Within DFT (PBEsol), TiP2 (space group Pnma) (compare: mixture) is found to have a PBEsol equilibrium volume of 13.73 Å³ per atom and an E_f (PBEsol) of -0.963 eV per atom.

Within r2SCAN+rVV10, the (001) surface of Ca2Sb (space group I4/mmm) is found to have a γ_surf of 0.6 J m-2.

Fe13Ga3 (space group Amm2) was studied in r2SCAN meta-GGA, where its largest site-resolved magnetic moment equals 2.79 μB, its μ0M equals 2.03 T, its absolute value of the spin polarization at EF equals 43 % and its E(lowest non-FM order) − E(FM) equals 108 meV per magnetic atom.

Within DFT (PBEsol), Nb3Mn3C (space group Fd-3m, #227) is found to have a largest site-resolved magnetic moment of 1.17 μB, a μ0M of 0.35 T, an absolute value of the spin polarization at EF of 28 % and an E(lowest non-FM order) − E(FM) of 6 meV per magnetic atom.

BaTe2O6 (space group Cmcm) was studied in r2SCAN+U, where its formation energy per atom equals -1.8 eV per atom.

MgCdGe2P4 (space group I-4, #82) was studied in r2SCAN meta-GGA, where its total magnetic moment per atom equals 0.0 μB per atom.

MgAlON (space group Pca21, #29) was studied in diffusion Monte Carlo on cohesion (with LDA's fixed nodes), where its E_coh (DMC) equals 5.45 eV per atom.

Within r2SCAN meta-GGA, Sc3TiO6(111) (space group Ia-3, #206) is found to have an ionization energy of 2.7 eV.

Within HSE06 hybrid DFT, β-Ca3Al2N4 is found to have a calculated Eg^dir of 3.75 eV.

Within r2SCAN meta-GGA, ilmenite-type CuVO3 (space group R-3, #148) is found to have a density ρ of 5.47 g/cm³, an E_hull (compound itself excluded from the hull) of -6 meV per atom and a cohesive energy of 5.32 eV per atom.

SrRu3O9 (space group C2/m, #12) was studied in r2SCAN meta-GGA, where its volume equals 13 Å³ per atom.

Within derived from diffusion Monte Carlo on cohesion (with LDA's fixed nodes) and from the RPA on formation and cohesion (on r2SCAN's orbitals), MgBe2Se3 (space group Cc) is found to have a RPA underestimation of the cohesive energy of 0.18 eV per atom.